DFT results

| Crystal | Space group | System | Theory | Remark | Result |
|---|---|---|---|---|---|
| HfVNb2N4 | P2/m | - | GGA-PBE | - | density of states within about 0.2 eV of the Fermi energy 0.539 states/eV per atom |
| ScYAl2N4 | Pm | - | PET-OMat-S (machine-learned potential) | - | G_VRH 50.77 GPa; E_VRH 136.0 GPa; Voigt-Reuss-Hill Poisson ratio ν_VRH 0.340; longitudinal wave speed c_L in a polycrystal 7.469 km s⁻¹; polycrystalline transverse sound velocity 3.680 km s⁻¹; θ_D^el 516.6 K |
| trigonal Se | P3121 | +3% biaxial strain in the (0001) plane, other dimensions held | rVV10 | - | average electron effective mass 0.16 m_e |
| Mn3Co2O5 | R-3m | - | GGA-PBE | - | atomic volume 10.2 Å3/atom |
| HfZrO4 | Pc | - | GGA-PBEsol | - | theoretical E_gap 3.90 eV |
| Sn3SiO8 | R-3 | (0001) in-plane biaxial strain of +1.6% | GGA-PBEsol | - | unit-cell edge length a 7.018 Å; c-axis lattice parameter 8.746 Å; ρ_calc 6.840 g/cc; mean nearest-neighbour distance 1.927 Å; shortest Sn–neighbor distance in the first coordination shell 2.036 Å; d_max from Sn to its first coordination shell 2.187 Å |
| GaAl2Sb3 | Imm2 | uniaxially strained by +2.25% along [010] | HSE06@PBE | - | theoretical smallest valence-to-conduction band gap at the same k-point 1.440 eV |
| CdSn3O4 | Pmm2 | at 1.5 GPa | r2SCAN+D3(BJ) | - | atomic volume 16.3 Å3/atom |
| HfSi5C4Ge2 | P3m1 | - | SevenNet-0 (machine-learned potential) | without LO-TO splitting | top zone-centre optical mode 805 cm^-1 |
| GeSc2Te4 | - | isolated sheet, +2.4% uniaxial strain along the shortest lattice vector | GGA-PBEsol | - | mean nearest-neighbour distance 2.861 Å; thickness between the outermost atoms 10.19 Å; shortest Te–neighbor distance in the first coordination shell 2.810 Å; d_max from Te to its first coordination shell 3.055 Å; resulting in-plane strain in the transverse direction -0.524 % |
| Ge4SSe3 | Pm | - | LDA | - | E_form -0.24 eV per atom |
| W4N3 | I4/mmm | - | SevenNet-0 (machine-learned potential) | - | lowest optical phonon frequency at Γ (imaginary shown as negative) -365.6 cm^-1 |